Simulation summary

Formula & Case & Method & Remark & Result \\
\hline
reaction cyclo[CCCCHCHCH]* → CCHCHCHCC* on Si-terminated tetragonal WSi2(112) precovered with 14.5 Si per nm² & A = 1.24 nm² & RPBE//rev-vdW-DF2 & the surface itself rearranges; the layer rearranges into a lower form than its reference; the search may have missed a lower arrangement of the layer & forward activation barrier from the adsorbed reactant 2.30 eV \\
Ni(iPr-amd)2* → Ni(CH3CH(CH3)NC(CH3)NC(CH3)CH3)(iPr-amd)* + H* on Al/Ni-terminated NiAl(110) with 3.0 C2H5 per nm² preadsorbed & 1.64 nm² cell, iPr-amd: N,N'-diisopropylacetamidinate & rev-vdW-DF2 & this method missed its lab check on clean surfaces' barriers & forward activation barrier from the adsorbed reactant 1.15 eV; ETS relative to the gas-phase reactant -0.21 eV \\